Computed values

MFM capacitor at V = 0 (film: Pca21 Hf0.5Zr0.5O2 (001), both electrodes: TiN (111) with Ti termination), 8 cation planes thick, ordered alloy, rock-salt TiN strained to fit the film, abrupt single-domain model, polarization counted from cubic fluorite, with 1/2 O removed and 1/2 F added for each outermost cation at its top interface, polarized away from the top interface, at the interface that the polarization points away from / r2SCAN+rVV10 (remark: not checked against measurements; the film became distorted at an interface) / out-of-plane separation Δz between the film's outermost cations and the electrode's terminating plane: 2.85 Å / buckling Δz of the first electrode plane: 0.20 Å / σ_Bader (electrode half next to the interface): 4.47 e/nm² / avg. Bader charge, outermost film F: -0.83 e / avg. Bader charge, outermost film O: -1.42 e / height of the film's outermost F atom relative to its last cation plane: 1.56 Å
hydroxylated m-ZrO2(-111) with 4.5 bridging OH/nm², band of the Hf-O stretch of O bonded to Hf and Zr (one mode per cell) at the reacting site before the step O-HfCl3* + H2O → O-HfCl2(OH)* + HCl (earlier: HfCl4 binds at O-H and loses Cl as HCl), cell area 1.3 nm² / DFT (PBEsol) (remark: not checked against measurements) / infrared intensity per cell for polarization perpendicular to the surface: 58 km/mol
GaN, Ge–Fe complex (GeGa–FeGa), charge 0, spin 2, about C1 symmetry, nucleus: Ga with 4 N at 1.92 to 1.96 Å, 3.15 Å from the atom with the most spin, the lower in isotropic coupling's size of 2 such / r2SCAN on HSE06 geometries / ⁶⁹Ga quadrupolar coupling constant CQ: -8.41 MHz / Voronoi atomic spin population ρ: 0.010 electrons
gaseous SbPhCl2, name: dichloro(phenyl)antimony / binary-encounter-Bethe (BEB) theory on G0W0 levels//ωB97X-D3(BJ) (remark: not checked against measurements) / total EI cross section (10 eV): 0.161 Å² / total EI cross section (12 eV): 1.32 Å² / total EI cross section (15 eV): 4.63 Å² / total EI cross section (20 eV): 10.4 Å² / total EI cross section (30 eV): 18.4 Å² / total EI cross section (50 eV): 24.3 Å²
α-Al2O3 in No. 167, La–Cl complex (LaAl–ClO), charge 0, spin 1/2, about C1 symmetry, nucleus: Al with 5 O at 1.79 to 1.95 Å and 1 Cl at 2.25 Å, 3.4 Å from the atom with the most spin / DD-PBE0 on HSE06 geometries (remark: this charge is never the stable one; the isotropic part lacks core polarization) / isotropic ²⁷Al HFCC: 52.4 MHz / axial part b of the aluminum-27 hyperfine interaction (A∥ = A_iso + 2b): 1.36 MHz
the reaction MoF6* + Si* → MoF5* + SiF* on Mo(321) precovered with 5.4 Si per nm², 1.11 nm² cell / harmonic transition-state theory on optB88-vdW//rev-vdW-DF2 (remark: the same calculation in rev-vdW-DF2 missed its lab check on clean surfaces' barriers; the barrier may be too low, as DFT didn't follow the whole path; DFT didn't follow the whole path; may be too fast, as any rise to the separated fragments isn't counted) / 200 °C forward rate constant per site at unit coverages, log10(k/s⁻¹): 7.3 / 300 °C forward rate constant per site at unit coverages, log10(k/s⁻¹): 8.3 / 400 °C forward rate constant per site at unit coverages, log10(k/s⁻¹): 9.0
adsorbate-free Y2O3(111) (bixbyite), reaction YCl3(py)* + pyridine(g) → YCl3(py)2* (py = pyridine) at a top Y atom (originally bonded to 5 O), 1.94 nm² surface cell / RPBE//r2SCAN+rVV10 (remark: not checked against measurements; a state may be metastable) / reaction energy of ligand uptake: 0.37 eV
α-quartz GeO2 in P3121, In on Ge's site, with the pure elements as reservoirs / HSE06 hybrid DFT (remark: not converged with the cell's size; not checked against measurements) / defect formation energy ΔHD,q (q = +3, EF = EV): -1.08 eV
4H-SiC in P63mc, Mg on Si's site next to Si on C's site, 4H polytype, charge -1, C3v symmetry, local vibrational mode: the highest of 4, mostly of atoms other than the defect's Mg, 2-fold degenerate / r2SCAN meta-GGA (remark: may lie within the host's longitudinal optical band) / harmonic frequency: 968 1/cm
gas-phase dissociation Cu(acac)(NMe3) → Cu(acac) + NMe3, acac: acetylacetonato / PBE0-D3(BJ)//ωB97X-D3(BJ) (remark: not checked against measurements) / dissociation energy at 0 K: 1.27 eV
fluorinated monoclinic HfO2(-111) with 18.3 × 10¹⁴ F atoms/cm², one impact of a neutral 25 eV Kr atom, normal incidence, aimed 0.1 Å from the highest Hf atom, on a line passing 0.54 Å from an F 1.8 Å above the top and 0.10 Å from an Hf at the top, slab at 0 K / r2SCAN+rVV10 on r2SCAN geometries (remark: not checked against measurements; one trajectory, not a mean) / E_final − E_initial (relaxed slab + outgoing species at rest vs. untouched slab + free projectile): 1.25 eV
HfZrO4 in Pc, C on O's site, on the O site with 1 Hf + 2 Zr neighbours at a mean 2.11 Å, net spin 0 μB at charge 0 and 1 μB at charge -1, in a metastable form at charge -1 / r2SCAN meta-GGA (remark: one charge is never the lowest (negative U); this method missed its lab check) / (−/0) acceptor level above the valence band: 2.16 eV / (−/0) acceptor level below the conduction band: 2.30 eV
amorphous In-Zn oxide (In:Zn = 1:5), O atom (bonded to 4 Zn; 2.91 Å from the defect) at interstitial H (charge -1; as H on metal; nearest metals Zn at 1.7 Å, In at 1.9 Å, In at 2.8 Å, Zn at 2.8 Å and Zn at 2.9 Å) / r2SCAN meta-GGA (remark: such values missed their lab check; a learned potential made the glass; usually not the lowest form at this charge) / C_Q(¹⁷O): 2.44 MHz / asymmetry parameter of the nuclear quadrupole interaction: 0.44
bare Cu(110) substrate, ordered monolayer of the phosphonic acid C4H11O3P (R-PO(OH)2 → RPO3H* + ½ H2, R = butyl), 3.19 molecules per square nanometre, with 2 in the computational cell / r2SCAN+rVV10 on rev-vdW-DF2 geometries (remark: this kind of calculation missed its lab check; such changes were mostly too negative; a thicker slab binds a little more weakly) / work function shift ΔΦ on coating: -0.94 eV
a-InGaZnO (In:Ga:Zn = 3:2:1), Ga atom (bonded to 4 O; 3.99 Å from the defect) at an O vacancy (charge 0; the missing O was bonded to 2 In, 1 Ga and 1 Zn; nearest metals In at 1.7 Å, Ga at 1.8 Å, Zn at 2.2 Å, In at 2.4 Å and In at 3.4 Å) / HSE06 on r2SCAN geometries (remark: such values missed their lab check; a learned potential made the glass) / ⁷¹Ga C_Q: 11.8 MHz
A-La2O3, Ba dopant on a La site (BaLa) / DD-RSH-CAM (remark: this charge state isn't settled) / nearest-neighbor Ba-O distance (charge state +3): 2.45 Å / displacement of Ba from the lattice site in charge state +3: 0.26 Å
transition state in the aqueous oxidation of the Ge-H bond of GeH3-H by ClO⁻, 3 further explicit waters, etchant at 1 mol/L, one-step oxidation; at this point: Ge-O forms, H-O forms, Ge-H breaks and O-Cl breaks / ωB97M-V/SMD//B3LYP-D4 / Wiberg bond order between the central Ge and the leaving H: 0.62 / IAO net charge q(Ge) of the central atom: 0.41 e / IAO charge on the leaving H: 0.06 e / Wiberg bond index of the forming Ge–O bond: 0.16
first transition state in the aqueous oxidation of the Si-C bond of Si(OH)F2-CH2SiH3 (a cluster model of SiC or SiCO) by H2SO5, 3 further explicit waters, etchant at 1 mol/L, its parts already together, multistep oxidation; at this point: Si-O forms and H transfer / B3LYP-D4/C-PCM / r(Si–C_leaving): 1.853 Å / magnitude of the imaginary frequency ν‡: 232 1/cm / forming Si–O bond distance: 1.955 Å / angle between the incoming and leaving groups at the reaction center: 92 deg
Si-O bond breaking by HF(aq) in SiO2 modeled as a Si(OH)2F-OSi(OH)3 cluster, 1 M etchant, no further explicit water, associative path / ωB97M-V/SMD//B3LYP-D4 (remark: this method missed its lab check; the change with temperature is unreliable) / Gibbs energy of activation at 80 °C taken as the largest increase from the reactants or any preceding minimum: 102.4 kJ/mol / log10 of the Eyring rate constant per bond (s⁻¹) at 80 °C and 1 M etchant: -2.3
Rh in No. 225, free-standing (111) nanofilm (thickness 3.08 nm), 14-atomic-layer slab, ordered O adsorption on the top side at a coverage of 8 × 10¹⁴ atoms/cm² / r2SCAN meta-GGA (remark: this method missed its lab check on elements' work functions) / average work function of the top and bottom surfaces: 5.64 eV
glassy WO3, reaction W-O + H2O → W-OH + H-O of one molecule with one W-O bond, at the TS for cleavage of one typical W–O bond (length 1.83 Å, W–O–W angle 112°, W center bound to 6 O, departing O to 2 W) / r2SCAN+rVV10 (remark: a learned potential made the glass; its cells are open ones, with large voids; the attacked bond doesn't fully break) / wavenumber of the imaginary mode with the remaining glass immobilised: 954 1/cm / d(W–O) between the attacked and leaving atoms: 2.03 Å / r(W_attacked–O_molecule): 2.10 Å / interatomic distance between the reacting molecule's O and the migrating H: 1.27 Å / distance between the leaving O and the transferred H: 1.16 Å
monolayer TaOFCl in the NbOI2 structure with alternating Cl and F bridges and metal–metal dimers across the Cl bridges, after relaxation of an initially polar structure / DFT (PBEsol) (remark: not checked against measurements; it has no polar well) / VBM energy with the top-side vacuum level set to zero: -5.246 eV / conduction band edge Ec relative to the vacuum level on the upper side: -4.583 eV
a Si dangling bond (backed by two Si and one O) near the interface of HfSiO4 on Si(001), 0.6 Å into the Si from interface 2, the lower (001) face of Si against HfSiO4, total charge 0, reaction: Si-H + HF → Si-F + H2 / HSE06 hybrid DFT (remark: one path at one site in one model; an end point may not be fully relaxed; the path dips below its start; not checked against measurements) / reaction energy: -0.71 eV
GaAs, P dopant on a Ga site (PGa), charge +2, Td symmetry, local vibrational mode: the only one, 3-fold degenerate / r2SCAN meta-GGA / proportion of the vibrational mode's kinetic energy localised on the phosphorus of the defect: 0.80 / KE(As)/KE(mode) for As at 2.39 Å from defect P (maximum over 4 such atoms): 0.04 / fractional contribution to the mode's kinetic energy from the 2nd largest contributor of 4 arsenic atoms 2.39 Å from the defect's phosphorus: 0.04 / proportion of the vibrational mode's kinetic energy carried by an As neighbour 2.39 Å away from the P of the defect (3rd greatest share of 4 such neighbours): 0.04 / weight in the mode's kinetic energy distribution (KED) of a single As at 2.39 Å from the defect P, 4th highest of 4 such atoms: 0.04